First-principles data

Crystal & Case & Functional & Remark & log10 of the barrier-crossing rate in s⁻¹ per vacant site from the gas phase at 100 °C and 1 Torr & log10 of the barrier-crossing rate in s⁻¹ per vacant site from the gas phase at 200 °C and 1 Torr & log10 of the barrier-crossing rate in s⁻¹ per vacant site from the gas phase at 300 °C and 1 Torr & log10 of the barrier-crossing rate in s⁻¹ per vacant site from the gas phase at 400 °C and 1 Torr \\
\hline
α-cristobalite SiO2(101) with 4.9 single silanols per nm² & reaction Si-O-H* + GaMe3 → Si-O-GaMe2* + CH4 (next cycle's ligand exchange; following O-H* + SiCl4 → O-SiCl3* + HCl and then O-SiCl3* + H2O → O-SiCl2(OH)* + HCl and then O-SiCl2(OH)* + H2O → O-SiCl(OH)2* + HCl and then O-SiCl(OH)2* + H2O → O-Si(OH)3* + HCl; the grafted Si is bonded to one O of the surface), 1.63 nm² cell & transition-state theory on RPBE//r2SCAN+rVV10 & r2SCAN+rVV10 missed its lab check on barriers & -9.9 & -7.7 & -6.2 & -5.2 \\